Computed values

DD-PBE0 on HSE06 geometries run on α-quartz SiO2 (P3221, #154), germanium replacing silicon next to carbon replacing oxygen, charge -1, spin 1/2, about C1 symmetry, nucleus: O with 1 Si at 1.59 Å and 1 Ge at 1.78 Å, 3.01 Å from the atom with the most spin finished: Fermi contact hyperfine coupling a_iso of ¹⁷O = -15.2 MHz, ¹⁷O anisotropic hfi parameter (A∥ − a)/2 = -2.93 MHz, electric quadrupole interaction constant eQV_zz/h of O-17 = -5.79 MHz, spin density integrated over the atom's Voronoi cell = 0.018 electrons
PBEsol on HSE06 geometries run on HfO2 (Pca21), vacancy of O, charge +1, spin 1/2, on the O site with 3 Hf at a mean 2.10 Å, about C1 symmetry, nucleus: O with 4 Hf at 2.12 to 2.29 Å, 2.12 Å from the atom with the most spin (remark: the electron may be partly the host's own) finished: Fermi contact hyperfine coupling a_iso of ¹⁷O = -12.1 MHz, ¹⁷O anisotropic hfi parameter (A∥ − a)/2 = -1.94 MHz, electric quadrupole interaction constant eQV_zz/h of O-17 = -1.11 MHz, spin density integrated over the atom's Voronoi cell = 0.014 electrons
PBEsol on HSE06 geometries run on α-Al2O3 (R-3c, #167), missing oxygen atom next to fluorine replacing oxygen, charge 0, spin 1/2, about C1 symmetry, nucleus: O with 4 Al at 1.85 to 2.01 Å, 3.06 Å from the atom with the most spin finished: Fermi contact hyperfine coupling a_iso of ¹⁷O = -36.7 MHz, ¹⁷O anisotropic hfi parameter (A∥ − a)/2 = -5.04 MHz, electric quadrupole interaction constant eQV_zz/h of O-17 = 2.32 MHz, spin density integrated over the atom's Voronoi cell = 0.042 electrons